Calculated properties

- O_i in a-In-Ga-Zn-O (In:Ga:Zn = 4:1:1), at a site where it rests at charge 0 as a peroxide ion, with O bonded to In at 2.32 Å, In at 2.35 Å, Zn at 2.49 Å, and O bonded to In at 2.24 Å, In at 2.27 Å, In at 2.62 Å: HISS (remark: a learned potential made the glass; not checked against measurements, and a related check on crystals missed; a single hole may be bound too weakly; one site in one model; includes a lasting rearrangement of the glass) effective correlation energy U -1.26 eV